Simulation summary

crystal; symmetry; system; functional; remark; result
reaction of Si(OSiH3)3–OH (model compound for SiO2) with H3PO4 and the H3O⁺ ion that cleaves the Si–O linkage in water; -; 3 more waters included explicitly, 1 mol dm⁻³ etchant with its components already associated, proceeds associatively; ωB97M-V/SMD//B3LYP-D4; this method missed its lab check; "ΔG‡(25 °C, largest rise from reactants or any earlier minimum) 59.4 kJ/mol; lg(k/s⁻¹) per bond from Eyring theory at 25 °C and c(preassociated etchant) = 1 mol/L 2.4"
one Ti atom on a free-standing trigonal-prismatic (1H) MoS2 monolayer missing one S atom from its upper face; -; -; HSE06+rVV10 on r²SCAN+rVV10 geometries; "the same calculation in r2SCAN+rVV10 missed its lab check; the top is a crossing of two electronic states"; "E_TS − E_free atom for penetration through the sheet -0.46 eV; energy difference between the penetration transition state and an adatom on the pristine sheet, positive if the transition state is higher 1.77 eV"
SiH2(NHtBu)2 adsorbed on Si(100)-(2×1), with one H on each dimer atom; -; adsorbed as the whole molecule, 0.42 per square nanometre; rev-vdW-DF2//r²SCAN+rVV10; not checked against measurements; E_ads (negative for stable adsorption) -0.51 eV
the aqueous equilibrium [Mg(H2PO4)(H2O)5]⁺ ⇌ [Mg(HPO4)(H2O)5] + H⁺; -; ligand, in any protonation state: phosphate; r²SCAN-D4/SMD//B3LYP-D4 with no outer waters and a literature proton hydration energy; "the same calculation in ωB97M-V/SMD missed its lab check; the method's mean absolute error on like measurements is 4.0 log units"; acid ionization constant (pK_a) at 25 °C 5.2
Ir(111) (clean surface); -; "C atom (bonded to H and 2 C; one of 4 alike) of intact adsorbed MgCp2, surface concentration Γ = 0.98 nm⁻²"; PBEsol ΔSCF on r²SCAN+rVV10 geometries; "not checked against measurements; partly dissociated, with a bond stretched by over 18%"; core-level C 1s binding-energy shift (relative to C bonded to H, 2 C and Mg in gaseous MgCp2, after adding the adsorbate-free surface's work function) -0.55 eV
unsupported 8-cation-layer Hf0.5Zr0.5O2 (-101) slab cleaved from the monoclinic P21/c phase; -; alternating Hf and Zr planes, 3 H2O adsorbed per 35 Å² cell on each surface; one-shot HSE06 on r²SCAN+rVV10 orbitals and geometries; not checked against measurements; formation energy relative to monoclinic P21/c bulk and gas-phase H2O at 0 K -55.7 meV per cation
ZrO2:Ca,Ta (3.12 and 6.25 cat%, respectively) in the monoclinic P21/c phase; -; zero pressure, one Zr29Ta2CaO64 SQS; HSE06 on r²SCAN+rVV10 geometries; not checked against measurements; "HOMO offset relative to the polar orthorhombic Pca2_1 phase, with levels aligned at the anions -0.02 eV; lowest unoccupied level relative to that of the polar Pca21 phase, aligned at the anions -0.14 eV"
hydrogen interstitial near the interface between orthorhombic Hf0.5Zr0.5O2(100) and amorphous SiO2; -; 2.7 Å into the amorphous SiO2 from interface 2, bonded to 1 O at charge +1, bonded to 1 Si + 1 Zr at charge -1, Fermi level at the VBM of orthorhombic Hf0.5Zr0.5O2, against H2 molecules; HSE06; "one site in one model; its depth differs with its charge; not checked against measurements"; "defect formation energy in charge state +1 -4.42 eV; defect formation energy in charge state -1 4.61 eV"
tetragonal Y:ZrO2 (space group P42/nmc) with 12.5% Y on the cation sublattice, 3.12% compensating vacancies on the O sublattice and sequential dopant filling of adjacent cation layers perpendicular to the polar phase's c axis; -; no external stress, supercell composition Zr28Y4O62; r2SCAN; "not checked against measurements; the tetragonal cell is distorted, and is tetragonal only on average"; calculated E_gap (counting any defect levels) 4.47 eV
H2O(a) + F(a) → HF(a) + OH(a) on θ-CuAl2(001) (Al-terminated); -; -; r²SCAN+rVV10//rev-vdW-DF2; not checked against measurements; energy of reaction with all species adsorbed separately 0.49 eV
alpha-Al2O3; R-3c; C on Al's site next to a vacancy of O, charge +1, C1 symmetry, local vibrational mode: the 2nd highest of 2, mainly a stretch of O-C; PBEsol at r²SCAN's lattice; its lab check passed, but had no case like this; harmonic wavenumber 1099 1/cm
F_O defect in a-In-Ga-Zn-O with a cation ratio of In:Ga:Zn = 1:3:6; -; 4-fold O site, pre-defect distances 1.87/1.95 Å to Ga and 1.99/2.33 Å to Zn; r2SCAN; "a learned potential made the glass; not checked against measurements; one site in one model"; "energy change on filling the oxygen vacancy from ½F2 (charge 0 before and +1 after, Fermi level at the conduction band edge, negative if favourable) -4.70 eV; energy change on filling the oxygen vacancy from ½F2 (charge +2 before and +1 after, Fermi level at the conduction band edge, negative if favourable) -4.20 eV"
free-standing monolayer 1T-PtSe2 with one Pt vacancy and one adsorbed Co atom; -; -; r²SCAN+rVV10; "this method missed its lab check; may not be converged"; "E_TS − E_free atom for penetration through the sheet -2.29 eV; energy relative to bulk Co at the transition state for passing through 2.60 eV; energy difference between the penetration transition state and an adatom on the pristine sheet, positive if the transition state is higher 0.02 eV"
YAl3N4; Cm; Ni on Al's site, an ordered alloy, on the 2a site with 4 N neighbours at a mean 1.96 Å; HSE06; -; "nearest-neighbour Ni–N distance, charge state -1 2.02 Å; off-center distance of the Ni dopant, charge state -1 0.30 Å; nearest-neighbour Ni–N distance, charge state -2 2.04 Å; off-center distance of the Ni dopant, charge state -2 0.62 Å"
bare β-Si3N4(0001); -; "band of the C-H stretch of CH3 bonded to N (the 3rd highest in wavenumber of 3 such; one mode per cell) at the reacting site after the step Hf(NEtMe)4 → Hf(NEtMe)3* + NEtMe*, 1.5 nm² cell"; r²SCAN+rVV10; "such values missed their lab check in r2SCAN+rVV10; the product may have lower forms"; "harmonic wavenumber 2664 1/cm; fundamental frequency in the Morse oscillator model 2533 1/cm; harmonic vibrational frequency upon H-to-D isotopic substitution 1931 1/cm"
2H-MoS2; P6_3/mmc, No. 194; Br_S defect; DD-RSH-CAM; this method missed its lab check on levels; emission FWHM at 300 K for hole capture in charge state 0 0.25 eV